1. orthorhombic Mo9NbW2 [Immm, #71]: AM05 N(E) within ~0.4 eV of EF 0.584 states/eV per atom
2. NbPd2Al [P4/mmm]: OFR2 N(E) within ~0.4 eV of EF 0.596 states/eV per atom
3. tetragonal La4PbRh4Si3 [I4mm, #107], in the Y4Rh4PbSi3 lattice: DFT-LDA N(E) within ~0.4 eV of EF 0.841 states/eV per atom
4. tetragonal ordered W0.5Mo0.5Si1.75Ge0.25 [I4mm, #107], P = 4.5 GPa: HSE06 hybrid DFT N(E) within ~0.4 eV of EF 0.064 states/eV per atom
5. monoclinic ordered La3PSe0.5S1.5 [C2, #5]: vdW-DF-C09 N(E) within ~0.4 eV of EF 0.461 states/eV per atom
6. trigonal C2N4Nb3V3 [P3m1, #156]: DFT (PBEsol) N(E) within ~0.4 eV of EF 0.567 states/eV per atom, Voigt–Reuss–Hill shear modulus 156.7 GPa, polycrystalline Young's modulus (Hill) 402.0 GPa, single-crystal elastic constant C11 517.0 GPa, single-crystal elastic constant C12 201.4 GPa, single-crystal elastic constant C13 207.0 GPa
7. cubic Co3NiSi8 [Pm-3m, #221]: r2SCAN+rVV10 N(E) within ~0.4 eV of EF 0.276 states/eV per atom
8. orthorhombic ordered BaMg0.5Cd1.5Sb2 [C222, #21]: SCAN N(E) within ~0.4 eV of EF 0.065 states/eV per atom
9. orthorhombic Cu2GeSiZr [Cmcm, #63]: DFT-LDA N(E) within ~0.4 eV of EF 0.270 states/eV per atom, mixing energy relative to ZrCu2Si2 and ZrCu2Ge2 in the I4/mmm structure 5.669 meV atom⁻¹
10. tetragonal AuLa5 [P4/mmm, #123]: AM05 N(E) within ~0.4 eV of EF 1.335 states/eV per atom
11. Pb3Si3Ge2 [Pmm2]: HSE06 hybrid DFT N(E) within ~0.4 eV of EF 0.172 states/eV per atom, mixing energy relative to Pb3Ge5 and Pb3Si5 in the Pmm2 structure 17.69 meV atom⁻¹
12. monoclinic MoTe6TiV [Cm, #8]: HSE06 hybrid DFT N(E) within ~0.4 eV of EF 0.368 states/eV per atom
13. tetragonal ordered Hf0.5Zr0.5Pt2Ni [I4/mmm, #139]: WC N(E) within ~0.4 eV of EF 0.346 states/eV per atom
14. orthorhombic ordered Mg0.5Cd0.5Cu2O3 [Pmm2, #25]: rMS-RPBEl N(E) within ~0.4 eV of EF 0.326 states/eV per atom
15. tetragonal AuPdSn4 [P4/mmm, #123]: DFT (PBEsol) N(E) within ~0.4 eV of EF 0.459 states/eV per atom
16. NaLaVO4 [P4/nmm], -1.5% uniaxial strain along [001]: DFT (PBEsol) (remark: not the ground state) N(E) within ~0.4 eV of EF 0.464 states/eV per atom, spin polarisation near the Fermi level 66.22 %, maximum local spin moment 0.553 μB, strain-induced change in total energy 0.743 meV atom⁻¹, uniaxial stress (+ tensile, − compressive) -1.325 GPa